Simulation summary

Calculations on an O atom (bonded to 3 In and 1 Zn; 3.43 Å from the defect) at an O vacancy holding one H (charge +1; as H on metal; the missing O was bonded to 1 In and 3 Zn; nearest metals Zn at 1.9 Å, Zn at 2.3 Å, In at 2.6 Å, Zn at 2.9 Å and Ga at 3.2 Å) in a-InGaZnO4 (cooling rate 270 K/ps) with HSE06 on r2SCAN geometries (remark: such values missed their lab check; a learned potential made the glass; includes a lasting rearrangement of the glass) yield a ¹⁷O C_Q of 3.23 MHz.